Calculations on the band of the O-C stretch of CH3 bonded to O (the 2nd highest in wavenumber of 3 such; one mode per cell) at the reacting site before the step O-Hf(OMe)3* → O-HfH(OMe)2* + H2C=O (earlier: Hf(OMe)4 monomer binds at O-H and loses OMe as MeOH) on Q³ α-cristobalite SiO2(101) surface (4.9 SiOH nm⁻²) (supercell cross-section 1.6 nm²) with rev-vdW-DF2 (remark: such values missed their lab check in r2SCAN+rVV10) yield an ω_harm of 1075 cm^-1.